Computed values

* Bi1 Ge1 S4 Sb1 (I-4m2): DFT-PBE formation energy per atom -0.2 eV atom⁻¹
* Co4 Cu1 (Cm), uniaxial strain ∥ [100]: -3%, transverse dimensions constant: SevenNet-0 (machine-learned potential) strain energy 8.563 meV/atom, uniaxial tensile stress (negative in compression) -8.724 GPa
* WZr2SnS8 (C2/m): PET-OMAD-S (machine-learned potential) (remark: without LO-TO splitting) highest phonon wavenumber at q = 0 (without LO–TO splitting) 348 cm⁻¹
* Mo3 N4 Ta1 (P2/m), under uniaxial strain of +1.5% in the [001] direction: DFT-PBE DOS within ~0.2 eV of E<sub>F</sub> 0.504 states/eV per atom, strain energy 4.785 meV/atom, uniaxial tensile stress (negative in compression) 9.791 GPa
* PtNi3Zn4 (R3): DFT-PBE DOS within ~0.2 eV of E<sub>F</sub> 0.489 states/eV per atom
* Co1 Nb2 Ni1 Si2 (R-3m), in the W<sub>2</sub>CoNiSi<sub>2</sub> lattice: DFT-r2SCAN DOS within ~0.2 eV of E<sub>F</sub> 0.729 states/eV per atom
* Ga8 S2 Se3 Te3 (Cm), under uniaxial strain of +3% in the [010] direction: HSE06@PBE calculated smallest valence-to-conduction band gap at the same k-point 1.008 eV
* CdCuAl4O8 (F-43m): MACE-MPA-0 (machine-learned potential) formation energy per atom -2.5 eV atom⁻¹